Calculated properties

* gaseous BMe2(NiPr2), name: (diisopropylamino)dimethylborane: binary-encounter-Bethe (BEB) theory on Hartree-Fock orbitals with an ωB97M-V threshold (remark: not checked against measurements) electron kinetic energy at the ionisation cross-section peak (E$_{peak}$) 76 eV
* gaseous GaMe2I, name: iododimethylgallium: binary-encounter-Bethe (BEB) theory on G0W0 levels//ωB97X-D3(BJ) (remark: not checked against measurements) electron kinetic energy at the ionisation cross-section peak (E$_{peak}$) 64 eV
* gaseous InMe2(NMe3), name: dimethyl(trimethylamine)indium: binary-encounter-Bethe (BEB) theory on G0W0 levels//ωB97X-D3(BJ) (remark: not checked against measurements) electron kinetic energy at the ionisation cross-section peak (E$_{peak}$) 72 eV
* gaseous PH(NHMe)2, name: bis(methylamino)phosphine: binary-encounter-Bethe (BEB) theory on G0W0 levels//ωB97X-D3(BJ) (remark: not checked against measurements) electron kinetic energy at the ionisation cross-section peak (E$_{peak}$) 71 eV
* gaseous Si(SiH3)Cl, name: chloro(silyl)silicon: binary-encounter-Bethe (BEB) theory on G0W0 levels//ωB97X-D3(BJ) (remark: not checked against measurements) electron kinetic energy at the ionisation cross-section peak (E$_{peak}$) 58 eV
* gaseous SiMe2(NMe2)2, name: bis(dimethylamino)dimethylsilane: binary-encounter-Bethe (BEB) theory on G0W0 levels//ωB97X-D3(BJ) (remark: not checked against measurements) electron kinetic energy at the ionisation cross-section peak (E$_{peak}$) 72 eV
* gaseous CF2=C=CF2, name: tetrafluoroallene: binary-encounter-Bethe (BEB) theory on G0W0 levels//ωB97X-D3(BJ) (remark: not checked against measurements) electron kinetic energy at the ionisation cross-section peak (E$_{peak}$) 106 eV
* gaseous SiH2(NH2), name: amidodihydridosilicon: binary-encounter-Bethe (BEB) theory on G0W0 levels//ωB97X-D3(BJ) (remark: not checked against measurements) electron kinetic energy at the ionisation cross-section peak (E$_{peak}$) 64 eV
* gaseous BFI2, name: fluorodiiodoborane: binary-encounter-Bethe (BEB) theory on G0W0 levels//ωB97X-D3(BJ) (remark: not checked against measurements) electron kinetic energy at the ionisation cross-section peak (E$_{peak}$) 61 eV
* gaseous AlEt2, name: diethylaluminium: binary-encounter-Bethe (BEB) theory on G0W0 levels//ωB97X-D3(BJ) (remark: not checked against measurements) electron kinetic energy at the ionisation cross-section peak (E$_{peak}$) 64 eV
* gaseous Al(OMe), name: methoxoaluminium: binary-encounter-Bethe (BEB) theory on G0W0 levels//ωB97X-D3(BJ) (remark: not checked against measurements) electron kinetic energy at the ionisation cross-section peak (E$_{peak}$) 66 eV
* gaseous AlMe2(NEtMe), name: (ethylmethylamido)dimethylaluminium: binary-encounter-Bethe (BEB) theory on G0W0 levels//ωB97X-D3(BJ) (remark: not checked against measurements) electron kinetic energy at the ionisation cross-section peak (E$_{peak}$) 70 eV
* gaseous GeCl2(NEtMe), name: dichloro(ethylmethylamido)germanium: binary-encounter-Bethe (BEB) theory on G0W0 levels//ωB97X-D3(BJ) (remark: not checked against measurements) electron kinetic energy at the ionisation cross-section peak (E$_{peak}$) 70 eV
* gaseous AsH(NMe2), name: (dimethylamido)hydridoarsenic: binary-encounter-Bethe (BEB) theory on G0W0 levels//ωB97X-D3(BJ) (remark: not checked against measurements) electron kinetic energy at the ionisation cross-section peak (E$_{peak}$) 66 eV
* gaseous MgF2, name: magnesium difluoride: binary-encounter-Bethe (BEB) theory on Hartree-Fock orbitals with an ωB97M-V threshold (remark: not checked against measurements; its ionization threshold is unsure) electron kinetic energy at the ionisation cross-section peak (E$_{peak}$) 100 eV
* gaseous As(NH2)3, name: triaminoarsine: binary-encounter-Bethe (BEB) theory on G0W0 levels//ωB97X-D3(BJ) (remark: not checked against measurements) electron kinetic energy at the ionisation cross-section peak (E$_{peak}$) 72 eV